Hf5Mo in Cmmm
functional: DFT-PBEsol
near-Fermi-level density of states (DOS, window half-width ≈ 0.2 eV): 1.053 states/eV per atom
Hill-averaged shear modulus G_H: 54.49 GPa
VRH Young's modulus: 142.3 GPa
polycrystalline Poisson's ratio ν (Hill average): 0.306
longitudinal acoustic velocity (polycrystalline average): 3.814 km s⁻¹
S-wave velocity of the polycrystalline material: 2.016 km s⁻¹

lithium rubidium sulphate (RbLiSO4) in F-43m
functional: MACE-MPA-0 (machine-learned potential)
remark: without LO-TO splitting
maximum zone-center phonon frequency (no LO-TO splitting): 1080 1/cm

YZn2Ga2 in I4/mmm
functional: DFT (LDA)
near-Fermi-level density of states (DOS, window half-width ≈ 0.2 eV): 0.220 states/eV per atom

KNa2H3F6 in C2/m
functional: DFT-r2SCAN
effective mass of electrons: 0.63 mₑ